Q: What does r²SCAN give for orthorhombic (H$_3$O)LiSO$_4$ in Pna2$_1$, #33?
A: The powder d$_{eff}$ is 0.25 pm/V, the max. d$_{SHG}$ (all polarizations parallel) is 0.37 pm/V and the Miller δ is 0.134 pm/V.

Q: What does HSE06 + spin-orbit coupling give for holes in the valence band of anti-Ruddlesden-Popper Sr$_4$P$_2$O in I4/mmm, #139?
A: The max. power factor/τ (T = 300 K) is 14 ×10¹⁰ W/(m K² s), the max. power factor/τ (T = 600 K) is 34 ×10¹⁰ W/(m K² s) and the max. power factor/τ (T = 900 K) is 51 ×10¹⁰ W/(m K² s).

Task: estimate the r²SCAN+rVV10 result for cubic Cs$_2$NpBr$_6$ in Fm$\bar{3}$m, #225.
Answer: c$_v$ at 298 K 0.224 kJ/(kg K)

Q: What does r²SCAN give for rhombohedral BiSc(BO$_3$)$_2$ in R$\bar{3}$, #148?
A: The c$_v$ at 298 K is 0.440 kJ/(kg K).